Simulation summary

AlMgNaO3 (C2/c); PBE (remark: doubtful: it includes the strain energy of another functional's geometry); energy of formation -2.31 eV/atom
Pb3Ta3C4Ge2 (P3m1); LDA; energy of formation 0.77 eV/atom